Computed values

| Compound | System | Theory | Remark | Nuclear quadrupole coupling constant C_Q of ¹⁷O [MHz] |
|---|---|---|---|---|
| am-InGaZnO4 | O atom (bonded to 1 Ga and 3 Zn; 2.91 Å from the defect) at interstitial H (charge -1; as a hydroxyl; nearest metals Zn at 2.2 Å, Ga at 2.2 Å, Ga at 2.6 Å, Zn at 2.8 Å and In at 3.1 Å) | HSE06 on r²SCAN geometries | such values missed their lab check; a learned potential made the glass; metals trap two of the electrons, and in HSE06 such forms are almost never as stable as charge +1; includes a lasting rearrangement of the glass | -2.04 |